| Compound | Symmetry | System | measured | Method | Remark | Result |
|---|---|---|---|---|---|---|
| Ga9Ge2BiAs6 | Imm2 | (100) surface plane | - | r2SCAN meta-GGA | - | work function 4.9 eV |
| Ca2AlSbO6 | P2_1/c | - | - | HSE06 hybrid DFT | - | calculated band gap 5.2 eV |
| ZrHg2 | P4/mmm | (100) surface plane | - | r2SCAN meta-GGA | - | surface energy 0.8 J/m² |
| BaPdSe | Cmcm | - | - | r2SCAN meta-GGA | - | bulk modulus 39 GPa |
| Ag2PbBeS4 | I-4 | (103) surface | - | r2SCAN+rVV10 | may be polar | surface energy 0.6 J/m² |
| Ca2Y3Ge3 | P6_3/mcm | - | - | r2SCAN meta-GGA | - | volume 26 Å³ per atom |
| Sc2WO6 | P2_1/c | - | - | r2SCAN meta-GGA | - | calculated band gap 3.3 eV |
| tetragonal SrMoO4 | - | - | shear modulus 33.4 GPa (Hill average from single-crystal elastic constants, ultrasonic pulse), Young's modulus 87 GPa | r2SCAN meta-GGA | - | shear modulus 36 GPa; Young's modulus 92 GPa |
| In12Ga11Ge2P23 | P3m1 | - | - | r2SCANh | - | volume 23 Å³ per atom |
| CsSc10Hf4Te24 | C2/m | - | - | r2SCAN+rVV10 | - | shear modulus 14 GPa; Young's modulus 34 GPa |
| Sc2Zr7N10 | C2/m | (151) surface plane | - | r2SCAN meta-GGA | - | surface energy 1.4 J/m² |
| BiInS | C2/m | (100) surface plane | - | r2SCAN+rVV10 | - | surface energy 0.2 J/m² |
| Mo2GaB2 | Pmmn | - | - | r2SCAN meta-GGA | - | shear modulus 163 GPa; Young's modulus 404 GPa |
| TiRhPtAl7 | I4mm | interstitial He | - | r2SCAN meta-GGA | - | change of the cell's net moment with one He atom added 0.00 μB |
| Ba2(SO4)2·H2O | P3_1 | carriers: electrons | - | HSE06 with spin-orbit coupling where it matters, at 300 K | - | density-of-states mass of the electrons in HSE06 0.57 mₑ |
| LiZnN | F-43m | (331) surface plane | - | r2SCAN meta-GGA | may be polar | surface energy 1.2 J/m² |
| Ta3Ga2N2 | P-6m2 | - | - | r2SCAN meta-GGA | - | density 12.42 g/cm³; energy above competing phases 116 meV/atom; cohesive energy 6.36 eV/atom; states at Fermi level 0.28 per eV per atom |
| Ca3N2 | P-1 | - | - | GGA-PBEsol | - | shear modulus 23 GPa; Young's modulus 61 GPa |
| FeNi2Pd3 | Cmmm | neutral Fe vacancy | - | r2SCAN meta-GGA | - | change of the net moment by a vacancy -3.47 μB |
| Ce2BiO6 | I4/mmm | - | - | r2SCAN+rVV10 | - | formation energy -2.8 eV per atom |
| CsDyZnSe3 | Cmcm | - | density 5.59 g/cm³ (orthorhombic, 153 K, X-ray density) | r2SCAN+rVV10 | - | density 5.61 g/cm³; energy above competing phases -27 meV/atom |
| CuMg2AlS4 | Pmn2_1 | (110) surface plane | - | r2SCAN meta-GGA | - | surface energy 0.5 J/m² |
| In8Ga8Al16O47Te | P1 | (100) surface | - | r2SCAN meta-GGA | - | surface energy 0.5 J/m² |
| CaCo2Pt10Sn3 | P4/mmm | (114) surface plane | - | r2SCAN meta-GGA | - | adsorption energy of whole H2O in r2SCAN -0.83 eV |
| Cu11Au7Si2 | C2 | (001) surface plane | - | r2SCAN meta-GGA | - | work function 4.7 eV |
| NdPaO4 | R-3m | - | - | r2SCAN meta-GGA | - | bulk modulus 196 GPa |
| Ca2HfO4 | Pbam | element: Hf | - | r2SCAN, initial state alone | - | mean initial-state estimate of the Hf 4f7/2 binding energy 11.86 eV; range of the initial-state estimates of Hf 4f7/2 over the sites 0.00 eV |
| Mg5Ta4O15 | P1 | - | - | HSE06 hybrid DFT | - | calculated band gap 5.3 eV |
| MnCo5Pt4 | Cmcm | - | - | r2SCAN meta-GGA | - | formation energy -0.2 eV per atom |
| KSe2 | I4/mcm | - | - | r2SCAN+rVV10 | - | density 3.60 g/cm³; energy above competing phases 119 meV/atom; cohesive energy 2.79 eV/atom; states at Fermi level 1.10 per eV per atom |
| CsLa3Hf4Sb2Te2O24 | P-3 | - | - | r2SCAN meta-GGA | - | formation energy -2.7 eV per atom |
| Na2Lu4Si8PN17 | P1 | - | - | DD-r2SCANH with spin-orbit coupling | - | excess of the least direct gap over the band gap by DD-r2SCANH 0.66 eV |